{"formula": "the C11b WSi2(110) / 2.8 O atoms per nm² / C11b WSi2(110) junction", "case": "listed from the bottom up, close-packed rows parallel", "xc": "r²SCAN", "remark": "an idealized interface; a lower structure may exist", "net areal charge of the O from Bader (QTAIM) partitioning [e/nm²]": -4.5}
{"formula": "junction of face-centered cubic copper (111) and hexagonal close-packed ruthenium (0001) with 2.7 oxygen atoms per square nanometer between them", "case": "written bottom/top, 13:12 surface unit cells matched, mismatch strain up to 1.4%, each crystal twisted by 16° from the previous one (close-packed rows)", "xc": "r²SCAN", "remark": "an idealized interface; a lower structure may exist", "net areal charge of the O from Bader (QTAIM) partitioning [e/nm²]": -2.7}
{"formula": "interface between two L1_2-Al3Sc(111) slabs with 3.5 interfacial O atoms per nm²", "case": "sequence from the lowest layer up, close-packed rows parallel, top and bottom leads aligned", "xc": "r²SCAN", "remark": "an idealized interface", "net areal charge of the O from Bader (QTAIM) partitioning [e/nm²]": -6.3}
{"formula": "FeB-type TiSi(010) / O (7.7 atoms/nm²) / FeB-type TiSi(010) stack", "case": "from bottom to top, no twist between close-packed directions", "xc": "r²SCAN", "remark": "an idealized interface", "net areal charge of the O from Bader (QTAIM) partitioning [e/nm²]": -10.4}
{"formula": "the D023 Al3Zr(114) / 7.7 O atoms per nm² / D023 Al3Zr(114) junction", "case": "listed from the bottom up, close-packed rows parallel, the two leads aligned", "xc": "r²SCAN", "remark": "an idealized interface", "net areal charge of the O from Bader (QTAIM) partitioning [e/nm²]": -13.5}